- fluorinated wurtzite ZnO(10-10), with 11.9 F per nm², surface Zn atom (bonded to 3 F and O, and to Cl of the adsorbate; 1.4 Å below the adsorbate-free surface's top heavy atom; Zn-F 1.94 to 2.03 Å, Zn-O 2.09 Å, Zn-adsorbate Cl 2.45 Å) beside reacted HfCl4 (split into Cl3Hf (on F, O and Zn) and Cl (on Zn)), adsorbate coverage of 0.75 per nm²: PBEsol ΔSCF on r2SCAN+rVV10 geometries (remark: its lab check passed, but had no case like this; the surface is metastable, as it has a lower form; other products may be lower) Zn 2p3/2 binding energy shift relative to the substrate peak 0.35 eV
- bare amorphous InGaZnO4, surface Zn atom (bonded to 3 O, and to O of the adsorbate; 1.5 Å below the adsorbate-free surface's top heavy atom) beside reacted H2O2 (split into HO2 (on Zn) and H (on O)), coverage 0.86 per nm²: HSE06 ΔSCF on r2SCAN+rVV10 geometries (remark: its lab check passed, but had no case like this; one small patch, and a learned potential made the glass; other products may be lower) Zn 2p3/2 binding energy shift relative to the substrate peak 0.11 eV